DFT results

CuAg9 in C2/m, no. 12 was studied in DFT (r2SCAN), where its enthalpy of formation equals 0.04 eV/atom. GdNiRh in Imma, no. 74 was studied in DFT (r2SCAN), where its mass per unit volume equals 10.71 g/cm^3, its formation energy ΔEcp relative to the most competing phases equals 6 meV per atom, its cohesive energy per atom equals 5.27 eV/atom and its density of states at the Fermi energy equals 0.83 per eV per atom. GdNiBi in F-43m was studied in DFT (r2SCAN), where its G-modulus equals 52 GPa and its E-modulus equals 129 GPa. Within DFT (r2SCAN), Y4ZnN3 in P6_3/mmc, no. 194 (remark: the magnetic order is undecided) is found to have a net magnetization of 0.08 Bohr magnetons per atom.